First-principles data

* Mo$_{3}$GaTe$_{3}$ (P6$_{3}$/m): r2SCAN magnetic moment per atom 0.00 μB per atom
* AlMgLiP$_{2}$ (Pna2$_{1}$): HSE06 calculated minimum direct band gap 2.69 eV